## LiAg7 (space group Fm-3m)
PET-OMAD-S (machine-learned potential) results
remark: without LO-TO splitting
highest phonon wavenumber at q = 0 (without LO–TO splitting): 295 cm⁻¹